| formula | space group | system | method | remark | result |
|---|---|---|---|---|---|
| MgO | No. 225 | Zr_Mg defect, charge 0, spin 1, about D4h symmetry, nucleus: Mg with 6 O at 2.10 to 2.13 Å, 3.0 Å from the atom with the most spin, mean of 8 alike | r2SCAN on HSE06 geometries | - | quadrupole coupling eQVzz/h of ²⁵Mg 1.28 MHz; net spin on the atom (in its Voronoi cell) 0.017 electrons |
| 2H-MoTe₂ | - | Ba_Mo defect | r2SCAN+rVV10 | this charge state isn't settled | distance from the Ba atom to its nearest neighbour, Te (charge 0) 3.09 Å; displacement of the Ba atom from the lattice site (charge 0) 0.09 Å; distance from the Ba atom to its nearest neighbour, Te (charge -2) 3.09 Å; displacement of the Ba atom from the lattice site (charge -2) 0.04 Å; distance from the Ba atom to its nearest neighbour, Te (charge -3) 3.08 Å; displacement of the Ba atom from the lattice site (charge -3) 0.04 Å |
| Si(111), with one CH3 on each top Si atom | - | one impact of a neutral 25 eV Ar atom, incident along the normal, on a line that passes 1.03 Å from H 2.3 Å above the top and 1.30 Å from H 2.3 Å above the top, slab at 0 K, at the moment of the greatest force on the projectile | r2SCAN+rVV10 on r2SCAN geometries | not checked against measurements; one trajectory, not a mean | potential energy (relative to the slab at rest and the projectile far away) 16.32 eV |
| amorphous In-Zn oxide (In:Zn = 1:2) | - | Zn atom (bonded to 5 O; 2.45 Å from the defect) at interstitial H (charge +1; as a hydroxyl; nearest metals Zn at 2.5 Å, Zn at 2.6 Å, Zn at 2.6 Å, Zn at 2.7 Å and Zn at 2.9 Å) | r²SCAN | such values missed their lab check; a learned potential made the glass | quadrupole coupling C_Q of ⁶⁷Zn -23.3 MHz; field-gradient asymmetry η 0.76 |
| amorphous InGaZnO_x (In/Ga/Zn molar ratio 3/1/1) | - | Zn atom (bonded to 6 O; 2.56 Å from the defect) at interstitial H (charge +1; as a hydroxyl; nearest metals In at 2.4 Å, Zn at 2.5 Å, Zn at 2.6 Å, In at 2.6 Å and In at 2.6 Å) | r²SCAN | such values missed their lab check; a learned potential made the glass | quadrupole coupling C_Q of ⁶⁷Zn -15.4 MHz; field-gradient asymmetry η 0.58 |
| gas-phase dissociative ionization e⁻ + Hf(NH2)2(NMe2) → Hf(NH2)2 + NMe2⁺ (rearranged) + 2 e⁻ | - | - | B2GP-PLYP-D3(BJ)//ωB97X-D3(BJ) | not checked against measurements; the spin-orbit correction may lower a closed shell slightly too much | thermochemical threshold energy at 0 K 9.60 eV |
| hydroxylated α-Al₂O₃(0001) with a bridging OH density of 15.3 nm⁻² | - | band of the O-H stretch of weakly hydrogen-bonded OH bonded to two Al (2 modes per cell) at the reacting site before the step O-H* + (O)2MoF4* → (O)3MoF3* + HF (earlier: MoF6 binds at O-H and loses F as HF, then the grafted group loses F as HF to another O-H), lateral cell size 1.4 nm² | r2SCAN+rVV10 | not checked against measurements | infrared intensity (per cell, field normal to the surface) 49 km/mol |
| subsurface interstitial F under the Ru/Si-terminated CsCl-type RuSi(110) surface | - | 1.4 fluorine atoms per nm², in the most stable of the sites lying up to 2.15 Å under the surface | BEEF-vdW on rescaled rev-vdW-DF2 geometries | the same calculation in rev-vdW-DF2 missed its lab check on pure metals; a host atom moved far off its site; metastable, as a structure with a displaced host atom lies lower | absorption energy (F taken from gaseous HF minus ½ H2, negative if exothermic) 4.38 eV; energy relative to F on the surface 5.27 eV |
| HfZrO₄ | No. 2 | Be_Hf defect, ordered compound, μ_i set to the pure elements | HSE | a hybrid suits this metal reservoir poorly; not checked against measurements | formation energy with Fermi level in mid gap 5.84 eV; most stable charge with Fermi level in mid gap -2 e; formation energy with Fermi level at valence band top (charge -2) 11.29 eV |
| zinc-blende InP | - | Pt_In defect, total spin moment of 2 μB in the +1 charge state and 3 μB in the 0 charge state | r²SCAN | the spin is unsure; such energies were too low in their lab check | vertical emission energy if radiative (electron capture at charge +1) 0.71 eV; vertical photoionization energy (electron release from charge 0) 0.91 eV; vertical emission energy if radiative (hole capture at charge 0) 0.12 eV; vertical photoionization energy (hole release from charge +1) 0.32 eV |
| α-cristobalite-type SiO₂(101) with a surface fluorine concentration of 4.9 × 10¹⁸ atoms m⁻² | - | surface Si atom (bonded to F and 3 O, and to N of the adsorbate; 1.3 Å below the adsorbate-free surface's top heavy atom) beside intact adsorbed N2H4, adsorbed at an areal density of 0.61/nm² | r2SCAN on r2SCAN+rVV10 geometries | - | Bader charge of Si (ground state) 3.24 e; Bader charge of Si (with the core hole, counting its charge) 3.43 e |
| a-In-Ga-O (cation ratio In:Ga = 1:2) | - | Ga atom (with a share of the trapped electrons; neighbours O at 1.86, 2.02 and 2.02 Å; nearest metal In at 2.64 Å; 4.79 Å from the defect) at interstitial H (charge -1; as a hydroxyl; nearest metals Ga at 2.4 Å, Ga at 2.5 Å, Ga at 2.8 Å, In at 2.9 Å and In at 3.2 Å) | r²SCAN | not checked against measurements; a learned potential made the glass; metals trap two of the electrons, and in HSE06 such forms are almost never as stable as charge +1; includes a lasting rearrangement of the glass; without the cell's charged background, about 0.2 eV higher per unit of positive charge; with the core hole its sign may differ | initial-state Ga 1s binding-energy shift (relative to its element's mean in the defect-free film) 0.38 eV; initial-state Ga 1s binding-energy shift (relative to the same atom without the defect) 0.06 eV |